a zero-bias junction of FE ZrO2(001) (Pca2_1) with Hf-terminated HfN(111) on both sides (d = 8 cation planes, B1-phase HfN strained to be commensurate with the film, one domain, abrupt junctions, P referred to the cubic fluorite parent phase) was studied in RPBE on r²SCAN+rVV10 geometries (remark: the same calculation in HSE06 missed its lab check; a band edge is near the Fermi level in r2SCAN+rVV10, so carriers may spill into the film; electrons in the film probably pin an interface's barrier), where its electron barrier (interface that the polarization points toward) equals 0.13 eV.